{"compound": "TiO₂ (anatase, 8 f.u.) with Dy on 1 of the Ti sites and F on 1 of the O sites", "system": "most stable configuration found, fully relaxed cell, Cm symmetry, parent anatase axes a ≤ b", "method": "LDA", "remark": "the same calculation in r2SCAN+rVV10 missed its lab check; the anatase cell is probably only metastable; the cell is polar, so this may be a frozen ferroelectric's response", "a-axis soft-mode frequency [cm-1]": 270, "soft-mode frequency ω_s in the b direction [cm-1]": 50, "soft-mode frequency (E ∥ c) [cm-1]": 355, "fractional soft-mode contribution to ε_ion along a": 0.34, "soft-mode fraction of the ionic dielectric constant along b": 0.19, "Δε_soft/ε_ion along c": 0.26}
{"compound": "superlattice of alternating (111) layers of perovskite SrTiO₃ and BaTiO₃", "system": "repeat unit of 1 + 3 cation layers, cell fully relaxed in R3m, pseudocubic a, b, c from shortest to longest", "method": "r2SCAN+rVV10", "remark": "this method missed its lab check; the cell is polar, so this may be a frozen ferroelectric's response; omits the quantum motion that keeps real SrTiO3 non-polar", "a-axis soft-mode frequency [cm-1]": 166, "soft-mode frequency ω_s in the b direction [cm-1]": 166, "soft-mode frequency (E ∥ c) [cm-1]": 166, "fractional soft-mode contribution to ε_ion along a": 0.22, "soft-mode fraction of the ionic dielectric constant along b": 0.22, "Δε_soft/ε_ion along c": 0.30}
{"compound": "rutile TiO₂ with 2 Ga_Ti and 1 V_O per 16-f.u. cell", "system": "lowest-energy config. found, stress = 0, SG Cm, ideal rutile axes, a ≤ b", "method": "LDA", "remark": "the same calculation in r2SCAN+rVV10 missed its lab check; functionals disagree on how polar it is; the cell is polar, so this may be a frozen ferroelectric's response; undoped rutile TiO2 comes out much too soft", "a-axis soft-mode frequency [cm-1]": 70, "soft-mode frequency ω_s in the b direction [cm-1]": 70, "soft-mode frequency (E ∥ c) [cm-1]": 61, "fractional soft-mode contribution to ε_ion along a": 0.35, "soft-mode fraction of the ionic dielectric constant along b": 0.35, "Δε_soft/ε_ion along c": 0.58}
{"compound": "superlattice of alternating (110) layers of perovskite SrTiO₃ and SrHfO₃", "system": "1/1 stacking of cation planes, fully relaxed cell, P21 symmetry, pseudocubic setting a ≤ b", "method": "LDA", "remark": "the same calculation in r2SCAN+rVV10 missed its lab check; the cell is polar, so this may be a frozen ferroelectric's response; omits the quantum motion that keeps real SrTiO3 non-polar", "a-axis soft-mode frequency [cm-1]": 101, "soft-mode frequency ω_s in the b direction [cm-1]": 141, "soft-mode frequency (E ∥ c) [cm-1]": 137, "fractional soft-mode contribution to ε_ion along a": 0.10, "soft-mode fraction of the ionic dielectric constant along b": 0.11, "Δε_soft/ε_ion along c": 0.15}
{"compound": "TiO₂ in its anatase form", "system": "(001) thin film, -0.5% in-plane biaxial strain, I41/amd, ideal anatase cell setting with a ≤ b", "method": "r2SCAN+rVV10", "remark": "this method missed its lab check; r2SCAN+rVV10 missed a lab check of how strain shifts anatase's soft mode", "a-axis soft-mode frequency [cm-1]": 249, "soft-mode frequency ω_s in the b direction [cm-1]": 249, "soft-mode frequency (E ∥ c) [cm-1]": 337, "fractional soft-mode contribution to ε_ion along a": 0.78, "soft-mode fraction of the ionic dielectric constant along b": 0.78, "Δε_soft/ε_ion along c": 1}
{"compound": "SrTiO₃ (perovskite, 4 f.u. cell, 1 Ba in place of Sr)", "system": "coherent (110) film in the Pm phase at 0% in-plane strain, pseudocubic axes chosen so that a ≤ b", "method": "r2SCAN+rVV10", "remark": "this method missed its lab check; for one orientation of the dopants; the cell is polar, so this may be a frozen ferroelectric's response; r2SCAN+rVV10 missed a lab check of how strain shifts anatase's soft mode; omits the quantum motion that keeps real SrTiO3 non-polar", "a-axis soft-mode frequency [cm-1]": 92, "soft-mode frequency ω_s in the b direction [cm-1]": 92, "soft-mode frequency (E ∥ c) [cm-1]": 92, "fractional soft-mode contribution to ε_ion along a": 0.13, "soft-mode fraction of the ionic dielectric constant along b": 0.13, "Δε_soft/ε_ion along c": 0.71}
{"compound": "rutile TiO₂ with 2 Sc_Ti and 1 V_O per 8-f.u. cell", "system": "most energetically favorable configuration examined, (101) film epitaxially constrained to the SnO₂ lattice, symmetry P1, ideal rutile parent-cell axes", "method": "r2SCAN+rVV10", "remark": "this method missed its lab check; r2SCAN+rVV10 missed a lab check of how strain shifts anatase's soft mode; undoped rutile TiO2 comes out much too soft", "a-axis soft-mode frequency [cm-1]": 89, "soft-mode frequency ω_s in the b direction [cm-1]": 89, "soft-mode frequency (E ∥ c) [cm-1]": 256, "fractional soft-mode contribution to ε_ion along a": 0.11, "soft-mode fraction of the ionic dielectric constant along b": 0.11, "Δε_soft/ε_ion along c": 0.38}
{"compound": "rutile-based superlattice of TiO₂ and SiO₂ layered parallel to the (101) plane", "system": "fully relaxed P21/c cell, 2/2 cation-plane repeat, ideal rutile coordinate system", "method": "r2SCAN+rVV10", "remark": "this method missed its lab check; undoped rutile TiO2 comes out much too soft", "a-axis soft-mode frequency [cm-1]": 158, "soft-mode frequency ω_s in the b direction [cm-1]": 178, "soft-mode frequency (E ∥ c) [cm-1]": 286, "fractional soft-mode contribution to ε_ion along a": 0.17, "soft-mode fraction of the ionic dielectric constant along b": 0.15, "Δε_soft/ε_ion along c": 0.12}
{"compound": "rock-salt MgO", "system": "(111) film at +2% biaxial strain, space group R-3m, pseudocubic axes a ≤ b ≤ c", "method": "r2SCAN+rVV10", "remark": "this method missed its lab check; r2SCAN+rVV10 missed a lab check of how strain shifts anatase's soft mode", "a-axis soft-mode frequency [cm-1]": 379, "soft-mode frequency ω_s in the b direction [cm-1]": 379, "soft-mode frequency (E ∥ c) [cm-1]": 379, "fractional soft-mode contribution to ε_ion along a": 0.33, "soft-mode fraction of the ionic dielectric constant along b": 0.33, "Δε_soft/ε_ion along c": 0.33}
{"compound": "CaTiO₃ (perovskite, 8 f.u. cell, 3 Hf in place of Ti)", "system": "space group P1, single quasi-random configuration, relaxed stress-free cell, referred to pseudocubic axes a ≤ b ≤ c", "method": "PBEsol", "remark": "the same calculation in r2SCAN+rVV10 missed its lab check; the cell is polar, so this may be a frozen ferroelectric's response", "a-axis soft-mode frequency [cm-1]": 100, "soft-mode frequency ω_s in the b direction [cm-1]": 210, "soft-mode frequency (E ∥ c) [cm-1]": 103, "fractional soft-mode contribution to ε_ion along a": 0.18, "soft-mode fraction of the ionic dielectric constant along b": 0.18, "Δε_soft/ε_ion along c": 0.24}
{"compound": "anatase-phase TiO₂ in which 1 Zn and 2 Ta replace Ti atoms in a cell of 8 formula units", "system": "most stable configuration found, fully relaxed cell, Cm symmetry, parent anatase axes a ≤ b", "method": "LDA", "remark": "the same calculation in r2SCAN+rVV10 missed its lab check", "a-axis soft-mode frequency [cm-1]": 98, "soft-mode frequency ω_s in the b direction [cm-1]": 137, "soft-mode frequency (E ∥ c) [cm-1]": 286, "fractional soft-mode contribution to ε_ion along a": 0.28, "soft-mode fraction of the ionic dielectric constant along b": 0.19, "Δε_soft/ε_ion along c": 0.15}
{"compound": "defective SrTiO₃ in the perovskite structure with 1 O vacancy and 2 Ti-site Ga per 8 f.u.", "system": "unstressed, most stable arrangement identified, Pm space group, pseudo-cubic notation with a ≤ b ≤ c", "method": "PBEsol", "remark": "the same calculation in r2SCAN+rVV10 missed its lab check; the cell is polar, so this may be a frozen ferroelectric's response; its symmetry isn't settled; omits the quantum motion that keeps real SrTiO3 non-polar", "a-axis soft-mode frequency [cm-1]": 94, "soft-mode frequency ω_s in the b direction [cm-1]": 97, "soft-mode frequency (E ∥ c) [cm-1]": 21, "fractional soft-mode contribution to ε_ion along a": 0.24, "soft-mode fraction of the ionic dielectric constant along b": 0.25, "Δε_soft/ε_ion along c": 1}
{"compound": "rutile TiO2 with 4 Ga for Ti and 2 O vacancies in 8 formula units", "system": "lowest arrangement found, stress-free, space group P1, the ideal rutile cell's axes a ≤ b", "method": "LDA", "remark": "the same calculation in r2SCAN+rVV10 missed its lab check; the rutile cell is probably only metastable; undoped rutile TiO2 comes out much too soft", "a-axis soft-mode frequency [cm-1]": 111, "soft-mode frequency ω_s in the b direction [cm-1]": 99, "soft-mode frequency (E ∥ c) [cm-1]": 373, "fractional soft-mode contribution to ε_ion along a": 0.12, "soft-mode fraction of the ionic dielectric constant along b": 0.16, "Δε_soft/ε_ion along c": 0.13}
{"compound": "perovskite BaTiO3 with 2 La for Ba and 1 Ba vacancy in 8 formula units", "system": "lowest arrangement found, stress-free, space group Cm, pseudocubic axes a ≤ b ≤ c", "method": "r2SCAN+rVV10", "remark": "this method missed its lab check; functionals disagree on how polar it is; the cell is polar, so this may be a frozen ferroelectric's response", "a-axis soft-mode frequency [cm-1]": 75, "soft-mode frequency ω_s in the b direction [cm-1]": 126, "soft-mode frequency (E ∥ c) [cm-1]": 126, "fractional soft-mode contribution to ε_ion along a": 0.32, "soft-mode fraction of the ionic dielectric constant along b": 0.12, "Δε_soft/ε_ion along c": 0.12}
{"compound": "Si-substituted anatase TiO₂ (4 Si on Ti sites per 8 formula units)", "system": "single SQS, zero stress, space group P2221, ideal anatase axes with a ≤ b", "method": "r2SCAN+rVV10", "remark": "this method missed its lab check", "a-axis soft-mode frequency [cm-1]": 336, "soft-mode frequency ω_s in the b direction [cm-1]": 336, "soft-mode frequency (E ∥ c) [cm-1]": 267, "fractional soft-mode contribution to ε_ion along a": 0.12, "soft-mode fraction of the ionic dielectric constant along b": 0.12, "Δε_soft/ε_ion along c": 0.13}
{"compound": "rutile TiO₂ with 2 Y_Ti and 1 V_O per 8-f.u. cell", "system": "most stable of the arrangements considered, (001) epilayer, -2% equibiaxial strain, symmetry Imm2, ideal rutile lattice directions, a no longer than b", "method": "r2SCAN+rVV10", "remark": "this method missed its lab check; r2SCAN+rVV10 missed a lab check of how strain shifts anatase's soft mode; undoped rutile TiO2 comes out much too soft", "a-axis soft-mode frequency [cm-1]": 43, "soft-mode frequency ω_s in the b direction [cm-1]": 43, "soft-mode frequency (E ∥ c) [cm-1]": 72, "fractional soft-mode contribution to ε_ion along a": 0.39, "soft-mode fraction of the ionic dielectric constant along b": 0.39, "Δε_soft/ε_ion along c": 0.27}